LuGaGe in P-6m2, using the NdGaGe cell parameters by DFT (PBE) => mean distance to the closest neighbouring atom 2.735 angstrom, average distance from the Lu site to its 12 nearest neighbors 3.285 angstrom
InGaAl6N8 in Pm by PET-MAD-S 1.6 (machine-learned potential) => Voigt–Reuss–Hill shear modulus 112.7 GPa, aggregate Young's modulus Y (VRH) 282.4 GPa